When interstitial B in 4H-SiC (P63mc) (net spin 0 μB at charge +3 and 1 μB at charge +2, in a metastable form at charge +2) is calculated with DD-r²SCAN + one-dimensional multiphonon theory with HSE06 coupling (remark: one vibration describes it poorly; from an extrapolated curve; near or past the s-wave limit, so it only shows fast capture; such values missed their lab check badly, and real capture can be far faster), the electron capture cross-section σn at 300 K via direct multiphonon emission, defect charge q = +3 before capture is 1.6e-13 cm².

When a Ga_N center in wurtzite GaN (No. 186) (M_tot = 2 μ_B at q = +2, M_tot = 3 μ_B at q = +1) is calculated with r²SCAN + one-dimensional multiphonon theory with HSE06 coupling (remark: the carrier changes its orbital on the way; from an extrapolated curve; such values missed their lab check badly, and real capture can be far faster), the hole trapping cross-section at 300 K, direct multiphonon mechanism, trap charge +1 before capture is 1.5e-19 cm².

We ran HISS + one-dimensional multiphonon theory with HSE06 coupling on a P_O center in InGaZnO4 (No. 10) (cation-ordered structure, O site coordinated by 2 Ga + 2 Zn, average distance 2.03 Å, total magnetic moment 1 μB for q = 0 and 0 μB for q = -1, metastable configuration for q = -1) (remark: one charge is never the lowest (negative U); such values missed their lab check badly, and real capture can be far faster) and found that its electron capture cross-section σn at 300 K via direct multiphonon emission, defect charge q = 0 before capture is 1.5e-15 cm².

We ran r²SCAN + one-dimensional multiphonon theory with HSE06 coupling on a Fe_Al center in α-Al2O3 (M_tot = 3 μ_B at q = +2, M_tot = 2 μ_B at q = +1) (remark: such values missed their lab check badly, and real capture can be far faster) and found that its hole trapping cross-section at 300 K, direct multiphonon mechanism, trap charge +1 before capture is 5e-20 cm².